Relaxed structures from a DFT study of HI adsorbed on Si-terminated PtSi(011) (axes b < a < c) precovered with 6.3 I per nm²

They can include metastable forms and reference structures, such as a clean host or a free molecule. Learned potentials proposed many of the starting structures, and made any amorphous part.

A slab (HI11Pt48Si48), relaxed in rev-vdW-DF2 with the first 48 atoms held:
108
Lattice="13.2958 0 0 -5.9615 11.8844 0 0 0 27.5" pbc="T T F"
Si 6.135 1.099 6
Si 12.101 1.52 6
Si 1.321 4.07 6
Si 7.286 4.491 6
Si -3.494 7.041 6
Si 2.472 7.462 6
Si 4.988 10.012 6
Si -2.342 10.433 6
Pt 3.877 0.831 6.859
Pt 8.06 2.352 6.859
Pt -0.938 3.802 6.859
Pt 3.245 5.323 6.859
Pt 7.544 6.773 6.859
Pt -1.569 8.294 6.859
Pt 2.729 9.744 6.859
Pt 6.912 11.265 6.859
Pt 10.164 0.376 7.21
Pt 1.167 1.826 7.21
Pt 5.35 3.347 7.21
Pt 9.648 4.797 7.21
Pt 0.535 6.318 7.21
Pt 4.834 7.768 7.21
Pt -4.279 9.289 7.21
Pt 0.019 10.739 7.21
Si 7.906 0.108 8.069
Si 10.422 2.658 8.069
Si 3.091 3.079 8.069
Si 5.607 5.629 8.069
Si -1.723 6.051 8.069
Si 0.793 8.601 8.069
Si 6.758 9.022 8.069
Si -4.021 11.572 8.069
Si 4.608 0.151 9.099
Si 7.124 2.701 9.099
Si -0.206 3.122 9.099
Si 2.31 5.672 9.099
Si 8.275 6.093 9.099
Si -2.505 8.643 9.099
Si 3.461 9.065 9.099
Si 5.977 11.615 9.099
Pt 0.567 0.984 9.958
Pt 4.866 2.433 9.958
Pt 9.049 3.955 9.958
Pt 0.051 5.405 9.958
Pt 4.234 6.926 9.958
Pt 8.533 8.376 9.958
Pt -0.58 9.897 9.958
Pt 3.719 11.347 9.958
Pt 6.965 0.477 10.283
Pt 11.163 1.966 10.283
Pt 2.132 3.438 10.288
Pt 6.342 4.931 10.315
Pt -2.681 6.406 10.294
Pt 1.553 7.895 10.272
Pt 5.795 9.386 10.271
Pt -3.26 10.893 10.273
Si -1.97 4.262 11.116
Si 4.107 4.613 11.126
Si 6.511 7.247 11.094
Si -0.689 7.591 11.092
Si 1.721 10.206 11.083
Si 7.789 10.566 11.078
Si 2.861 1.309 11.152
Si 8.944 1.654 11.161
Si -0.451 1.197 12.235
Si 5.563 1.643 12.229
Si 8.007 4.192 12.226
Si 0.719 4.617 12.248
Si 3.212 7.182 12.289
Si 9.198 7.571 12.266
Si -1.579 10.153 12.267
Si 4.393 10.524 12.283
Pt 10.501 0.909 13.005
Pt 1.5 2.34 13.001
Pt -3.901 9.892 13.028
Pt 0.411 11.335 13.044
Pt 9.975 5.367 13.121
Pt 0.855 6.922 13.065
Pt 5.222 8.341 13.063
Pt -1.201 3.451 13.184
Pt 5.685 3.9 13.166
Pt 3.035 4.942 13.194
Pt 7.243 6.373 13.178
Pt -1.81 7.862 13.167
Pt 2.421 9.351 13.181
Pt 6.719 10.805 13.181
Pt 3.644 0.453 13.257
Pt 7.855 1.969 13.287
Si 1.369 0.137 14.122
Si -1.055 5.725 14.133
Si 7.511 8.666 14.098
Si 0.132 9.107 14.101
Si 2.643 11.668 14.127
Si 4.986 6.12 14.159
Si 4.334 2.42 14.515
Si 9.303 3.504 14.511
I 11.334 2.195 15.602
I 2.307 3.704 15.622
I 8.335 8.226 16.401
I -0.673 9.53 16.396
I 3.196 10.985 16.446
I 4.572 6.677 16.543
I 0.995 0.24 16.591
I 5.413 1.64 16.621
I 8.295 4.314 16.642
I -0.706 5.651 16.605
H 6.549 9.298 18.142
I 5.715 9.849 19.449

A slab (HI11Pt48Si48), relaxed in rev-vdW-DF2 with the first 48 atoms held:
108
Lattice="13.2958 0 0 -5.9615 11.8844 0 0 0 27.5" pbc="T T F"
Si 6.135 1.099 6
Si 12.101 1.52 6
Si 1.321 4.07 6
Si 7.286 4.491 6
Si -3.494 7.041 6
Si 2.472 7.462 6
Si 4.988 10.012 6
Si -2.342 10.433 6
Pt 3.877 0.831 6.859
Pt 8.06 2.352 6.859
Pt -0.938 3.802 6.859
Pt 3.245 5.323 6.859
Pt 7.544 6.773 6.859
Pt -1.569 8.294 6.859
Pt 2.729 9.744 6.859
Pt 6.912 11.265 6.859
Pt 10.164 0.376 7.21
Pt 1.167 1.826 7.21
Pt 5.35 3.347 7.21
Pt 9.648 4.797 7.21
Pt 0.535 6.318 7.21
Pt 4.834 7.768 7.21
Pt -4.279 9.289 7.21
Pt 0.019 10.739 7.21
Si 7.906 0.108 8.069
Si 10.422 2.658 8.069
Si 3.091 3.079 8.069
Si 5.607 5.629 8.069
Si -1.723 6.051 8.069
Si 0.793 8.601 8.069
Si 6.758 9.022 8.069
Si -4.021 11.572 8.069
Si 4.608 0.151 9.099
Si 7.124 2.701 9.099
Si -0.206 3.122 9.099
Si 2.31 5.672 9.099
Si 8.275 6.093 9.099
Si -2.505 8.643 9.099
Si 3.461 9.065 9.099
Si 5.977 11.615 9.099
Pt 0.567 0.984 9.958
Pt 4.866 2.433 9.958
Pt 9.049 3.955 9.958
Pt 0.051 5.405 9.958
Pt 4.234 6.926 9.958
Pt 8.533 8.376 9.958
Pt -0.58 9.897 9.958
Pt 3.719 11.347 9.958
Pt 6.947 0.467 10.287
Pt 11.156 1.96 10.313
Pt 2.133 3.434 10.294
Pt 6.367 4.923 10.271
Pt -2.687 6.415 10.271
Pt 1.554 7.922 10.272
Pt 5.818 9.39 10.283
Pt -3.279 10.879 10.283
Si 2.844 1.291 11.116
Si 8.921 1.642 11.126
Si -1.97 4.275 11.093
Si 4.125 4.62 11.091
Si 6.535 7.234 11.082
Si -0.693 7.595 11.078
Si 1.715 10.222 11.15
Si 7.797 10.568 11.16
Si -0.474 1.22 12.227
Si 5.532 1.647 12.249
Si -1.598 10.111 12.236
Si 4.416 10.555 12.228
Si 8.028 4.211 12.29
Si 0.716 4.6 12.267
Si 3.235 7.181 12.266
Si 9.207 7.553 12.283
Pt 0.914 6.921 13.028
Pt 5.225 8.364 13.045
Pt -3.942 9.823 13.004
Pt 0.355 11.255 13
Pt 1.494 2.397 13.121
Pt 5.67 3.952 13.064
Pt 10.036 5.371 13.063
Pt 3.612 0.479 13.184
Pt 10.499 0.929 13.164
Pt 7.849 1.97 13.195
Pt -1.239 3.401 13.178
Pt 3.005 4.891 13.166
Pt 7.234 6.38 13.181
Pt -1.762 7.834 13.182
Pt 2.495 9.365 13.255
Pt 6.708 10.882 13.287
Si 3.761 2.755 14.133
Si -0.97 5.695 14.098
Si 4.946 6.136 14.101
Si 7.458 8.697 14.126
Si 0.221 9.05 14.12
Si 9.799 3.15 14.158
Si 0.823 0.533 14.509
Si 3.183 11.335 14.509
I 7.12 0.733 15.623
I -3.105 11.112 15.607
I -0.145 5.255 16.401
I 4.143 6.561 16.396
I 8.007 8.021 16.447
I 9.387 3.706 16.542
I -0.188 1.342 16.638
I 4.113 2.684 16.605
I -0.147 9.156 16.591
I 4.258 10.557 16.618
H -1.929 6.335 18.131
I -2.759 6.879 19.442

A slab (HI11Pt48Si48), relaxed in rev-vdW-DF2 with the first 48 atoms held:
108
Lattice="13.2958 0 0 -5.9615 11.8844 0 0 0 27.5" pbc="T T F"
Si 6.135 1.099 6
Si 12.101 1.52 6
Si 1.321 4.07 6
Si 7.286 4.491 6
Si -3.494 7.041 6
Si 2.472 7.462 6
Si 4.988 10.012 6
Si -2.342 10.433 6
Pt 3.877 0.831 6.859
Pt 8.06 2.352 6.859
Pt -0.938 3.802 6.859
Pt 3.245 5.323 6.859
Pt 7.544 6.773 6.859
Pt -1.569 8.294 6.859
Pt 2.729 9.744 6.859
Pt 6.912 11.265 6.859
Pt 10.164 0.376 7.21
Pt 1.167 1.826 7.21
Pt 5.35 3.347 7.21
Pt 9.648 4.797 7.21
Pt 0.535 6.318 7.21
Pt 4.834 7.768 7.21
Pt -4.279 9.289 7.21
Pt 0.019 10.739 7.21
Si 7.906 0.108 8.069
Si 10.422 2.658 8.069
Si 3.091 3.079 8.069
Si 5.607 5.629 8.069
Si -1.723 6.051 8.069
Si 0.793 8.601 8.069
Si 6.758 9.022 8.069
Si -4.021 11.572 8.069
Si 4.608 0.151 9.099
Si 7.124 2.701 9.099
Si -0.206 3.122 9.099
Si 2.31 5.672 9.099
Si 8.275 6.093 9.099
Si -2.505 8.643 9.099
Si 3.461 9.065 9.099
Si 5.977 11.615 9.099
Pt 0.567 0.984 9.958
Pt 4.866 2.433 9.958
Pt 9.049 3.955 9.958
Pt 0.051 5.405 9.958
Pt 4.234 6.926 9.958
Pt 8.533 8.376 9.958
Pt -0.58 9.897 9.958
Pt 3.719 11.347 9.958
Pt 6.947 0.467 10.288
Pt 11.156 1.96 10.313
Pt 2.132 3.434 10.294
Pt 6.367 4.924 10.271
Pt -2.687 6.415 10.27
Pt 1.554 7.922 10.271
Pt 5.817 9.389 10.283
Pt -3.28 10.879 10.283
Si 2.844 1.29 11.113
Si 8.921 1.642 11.125
Si -1.97 4.275 11.094
Si 4.124 4.621 11.091
Si 6.535 7.234 11.084
Si -0.691 7.594 11.077
Si 1.715 10.222 11.151
Si 7.796 10.568 11.161
Si -0.475 1.221 12.227
Si 5.533 1.646 12.247
Si -1.597 10.109 12.236
Si 4.417 10.555 12.229
Si 8.027 4.211 12.289
Si 0.714 4.602 12.269
Si 3.236 7.182 12.267
Si 9.207 7.551 12.283
Pt 0.913 6.921 13.027
Pt 5.226 8.365 13.048
Pt -3.941 9.821 13.005
Pt 0.355 11.255 13.001
Pt 1.494 2.399 13.121
Pt 5.67 3.953 13.06
Pt 10.036 5.369 13.061
Pt 3.61 0.476 13.18
Pt 10.499 0.928 13.165
Pt 7.849 1.971 13.193
Pt -1.239 3.402 13.179
Pt 3.005 4.892 13.165
Pt 7.235 6.381 13.184
Pt -1.763 7.832 13.179
Pt 2.495 9.365 13.254
Pt 6.709 10.882 13.289
Si 3.765 2.752 14.125
Si -0.972 5.696 14.109
Si 4.945 6.136 14.102
Si 7.461 8.697 14.127
Si 0.221 9.049 14.121
Si 9.799 3.151 14.158
Si 0.837 0.528 14.501
Si 3.184 11.333 14.51
I 7.118 0.729 15.616
I -3.1 11.114 15.614
I -0.194 5.276 16.407
I 4.109 6.545 16.388
I 9.382 3.687 16.546
I 7.969 8.04 16.468
I -0.206 1.331 16.644
I 4.126 2.682 16.593
I -0.132 9.158 16.594
I 4.253 10.55 16.622
H 1.173 2.795 18.505
I 1.56 3.795 19.751

A slab (HI11Pt48Si48), relaxed in rev-vdW-DF2 with the first 48 atoms held:
108
Lattice="13.2958 0 0 -5.9615 11.8844 0 0 0 27.5" pbc="T T F"
Si 6.135 1.099 6
Si 12.101 1.52 6
Si 1.321 4.07 6
Si 7.286 4.491 6
Si -3.494 7.041 6
Si 2.472 7.462 6
Si 4.988 10.012 6
Si -2.342 10.433 6
Pt 3.877 0.831 6.859
Pt 8.06 2.352 6.859
Pt -0.938 3.802 6.859
Pt 3.245 5.323 6.859
Pt 7.544 6.773 6.859
Pt -1.569 8.294 6.859
Pt 2.729 9.744 6.859
Pt 6.912 11.265 6.859
Pt 10.164 0.376 7.21
Pt 1.167 1.826 7.21
Pt 5.35 3.347 7.21
Pt 9.648 4.797 7.21
Pt 0.535 6.318 7.21
Pt 4.834 7.768 7.21
Pt -4.279 9.289 7.21
Pt 0.019 10.739 7.21
Si 7.906 0.108 8.069
Si 10.422 2.658 8.069
Si 3.091 3.079 8.069
Si 5.607 5.629 8.069
Si -1.723 6.051 8.069
Si 0.793 8.601 8.069
Si 6.758 9.022 8.069
Si -4.021 11.572 8.069
Si 4.608 0.151 9.099
Si 7.124 2.701 9.099
Si -0.206 3.122 9.099
Si 2.31 5.672 9.099
Si 8.275 6.093 9.099
Si -2.505 8.643 9.099
Si 3.461 9.065 9.099
Si 5.977 11.615 9.099
Pt 0.567 0.984 9.958
Pt 4.866 2.433 9.958
Pt 9.049 3.955 9.958
Pt 0.051 5.405 9.958
Pt 4.234 6.926 9.958
Pt 8.533 8.376 9.958
Pt -0.58 9.897 9.958
Pt 3.719 11.347 9.958
Pt 6.946 0.466 10.287
Pt 11.157 1.96 10.312
Pt 2.132 3.435 10.294
Pt 6.367 4.924 10.272
Pt -2.686 6.414 10.273
Pt 1.554 7.921 10.272
Pt 5.818 9.39 10.285
Pt -3.28 10.879 10.283
Si 2.843 1.291 11.115
Si 8.922 1.643 11.121
Si -1.969 4.274 11.095
Si 4.125 4.62 11.092
Si 6.535 7.234 11.084
Si -0.691 7.593 11.079
Si 1.713 10.222 11.15
Si 7.797 10.567 11.163
Si -0.474 1.22 12.228
Si 5.531 1.647 12.246
Si -1.595 10.11 12.236
Si 4.419 10.554 12.229
Si 8.027 4.211 12.288
Si 0.714 4.6 12.269
Si 3.236 7.181 12.267
Si 9.208 7.551 12.283
Pt 0.913 6.919 13.031
Pt 5.226 8.364 13.049
Pt -3.94 9.82 13.007
Pt 0.357 11.256 13.005
Pt 1.494 2.397 13.121
Pt 5.67 3.952 13.064
Pt 10.035 5.369 13.065
Pt 3.612 0.478 13.182
Pt 10.5 0.93 13.161
Pt 7.848 1.968 13.188
Pt -1.239 3.403 13.181
Pt 3.005 4.891 13.166
Pt 7.236 6.381 13.184
Pt -1.762 7.833 13.181
Pt 2.495 9.362 13.252
Pt 6.709 10.882 13.291
Si 3.76 2.754 14.133
Si -0.973 5.696 14.11
Si 4.946 6.135 14.102
Si 7.462 8.697 14.127
Si 0.222 9.047 14.124
Si 9.797 3.148 14.159
Si 0.825 0.534 14.512
Si 3.161 11.347 14.491
I 7.092 0.738 15.6
I -3.101 11.111 15.606
I -0.217 5.284 16.419
I 4.115 6.564 16.388
I 7.972 8.04 16.469
I -0.175 1.358 16.641
I 4.125 2.683 16.603
I 9.371 3.652 16.552
I -0.11 9.176 16.597
I 4.262 10.573 16.621
H 2.62 11.576 18.502
I 7.496 0.312 19.575

A slab (HI11Pt48Si48), relaxed in rev-vdW-DF2 with the first 48 atoms held:
108
Lattice="13.2958 0 0 -5.9615 11.8844 0 0 0 27.5" pbc="T T F"
Si 6.135 1.099 6
Si 12.101 1.52 6
Si 1.321 4.07 6
Si 7.286 4.491 6
Si -3.494 7.041 6
Si 2.472 7.462 6
Si 4.988 10.012 6
Si -2.342 10.433 6
Pt 3.877 0.831 6.859
Pt 8.06 2.352 6.859
Pt -0.938 3.802 6.859
Pt 3.245 5.323 6.859
Pt 7.544 6.773 6.859
Pt -1.569 8.294 6.859
Pt 2.729 9.744 6.859
Pt 6.912 11.265 6.859
Pt 10.164 0.376 7.21
Pt 1.167 1.826 7.21
Pt 5.35 3.347 7.21
Pt 9.648 4.797 7.21
Pt 0.535 6.318 7.21
Pt 4.834 7.768 7.21
Pt -4.279 9.289 7.21
Pt 0.019 10.739 7.21
Si 7.906 0.108 8.069
Si 10.422 2.658 8.069
Si 3.091 3.079 8.069
Si 5.607 5.629 8.069
Si -1.723 6.051 8.069
Si 0.793 8.601 8.069
Si 6.758 9.022 8.069
Si -4.021 11.572 8.069
Si 4.608 0.151 9.099
Si 7.124 2.701 9.099
Si -0.206 3.122 9.099
Si 2.31 5.672 9.099
Si 8.275 6.093 9.099
Si -2.505 8.643 9.099
Si 3.461 9.065 9.099
Si 5.977 11.615 9.099
Pt 0.567 0.984 9.958
Pt 4.866 2.433 9.958
Pt 9.049 3.955 9.958
Pt 0.051 5.405 9.958
Pt 4.234 6.926 9.958
Pt 8.533 8.376 9.958
Pt -0.58 9.897 9.958
Pt 3.719 11.347 9.958
Pt 6.937 0.474 10.28
Pt 11.168 1.955 10.259
Pt 2.153 3.449 10.347
Pt 6.352 4.933 10.295
Pt -2.692 6.416 10.28
Pt 1.538 7.897 10.26
Pt 5.82 9.392 10.346
Pt -3.276 10.875 10.295
Si 2.857 1.288 11.123
Si 8.929 1.649 11.081
Si -1.958 4.27 11.073
Si 6.525 7.231 11.122
Si -0.7 7.591 11.082
Si 1.709 10.212 11.072
Si 4.143 4.617 11.181
Si 7.81 10.561 11.181
Si -0.467 1.224 12.204
Si 8.018 4.195 12.249
Si 3.199 7.168 12.203
Si -1.611 10.137 12.249
Si 5.537 1.622 12.261
Si 0.716 4.599 12.284
Si 9.206 7.563 12.262
Si 4.382 10.543 12.283
Pt 10.496 0.971 13.037
Pt 0.868 6.912 13.041
Pt 5.652 3.858 13.055
Pt 10.02 5.358 13.063
Pt -3.975 9.8 13.051
Pt 0.39 11.301 13.061
Pt 3.633 0.512 13.204
Pt 7.835 1.898 13.176
Pt 1.48 2.391 13.162
Pt -1.245 3.406 13.163
Pt 7.299 6.45 13.202
Pt -1.792 7.84 13.178
Pt 5.149 8.335 13.158
Pt 2.421 9.348 13.162
Pt 2.995 4.94 13.271
Pt 6.663 10.882 13.269
Si 9.772 3.135 14.102
Si -1.009 5.694 14.115
Si 0.144 9.079 14.103
Si 2.656 11.637 14.114
Si 3.714 2.796 14.202
Si 7.383 8.736 14.198
Si 0.701 0.566 14.533
Si 4.384 6.502 14.521
I 6.438 5.236 15.573
I -3.197 11.177 15.563
I 9.317 3.349 16.541
I -0.414 5.268 16.466
I -0.305 9.301 16.542
I 3.267 11.215 16.459
I -0.408 1.208 16.66
I 3.942 2.687 16.691
I 3.244 7.153 16.655
I 7.606 8.637 16.685
H 4.585 8.658 18.539
I 4.928 9.632 19.817
